Within r2SCAN meta-GGA, Cl at the (221)[1-10] Σ9 STGB of fcc Rh (substituted for Rh, areal solute concentration 1.15 atoms/nm²) is found to have a minimum Cl–Rh separation of 2.33 Å, a Bader charge of the Cl solute of -0.41 e and a normal expansion relative to the clean grain boundary of 0.03 Å.